| Formula | Symmetry | Method | Result |
|---|---|---|---|
| Na4Ag3Cl8 | C2/m, No. 12 | DFT-r2SCAN | nearest-neighbour Ag–Cl distance 2.57 Å; nearest-neighbour Na–Cl distance 2.68 Å |
| Cs3HSe2O8 | C2/c, No. 15 | DFT-r2SCAN | nearest-neighbour H–O distance 1.21 Å; nearest-neighbour Se–O distance 1.63 Å; nearest-neighbour Cs–O distance 3.04 Å |
| TaVIrPt | Pmmm, No. 47 | DFT-r2SCAN | nearest-neighbour Ta–Ir distance 2.75 Å; nearest-neighbour V–Pt distance 2.75 Å |
| Li3Mn2Cr2O8 | P-1, No. 2 | r²SCAN+U | nearest-neighbour Mn–O distance 1.88 Å; nearest-neighbour Cr–O distance 1.99 Å; nearest-neighbour Li–O distance 2.02 Å |
| Zr5In | P-62m, No. 189 | DFT-r2SCAN | shortest Zr–Zr bond length 3.10 Å; nearest-neighbour Zr–In distance 3.15 Å |
| La3MnAlSe7 | P63, No. 173 | r²SCAN+rVV10 | nearest-neighbour Al–Se distance 2.34 Å; nearest-neighbour Mn–Se distance 2.69 Å; nearest-neighbour La–Se distance 2.99 Å |
| Fe3Co4 | Cm | DFT-r2SCAN | nearest-neighbour Fe–Co distance 2.42 Å |
| AgZnIn4 | P4/mmm, No. 123 | DFT-r2SCAN | nearest-neighbour Zn–In distance 2.83 Å; nearest-neighbour Ag–In distance 2.86 Å |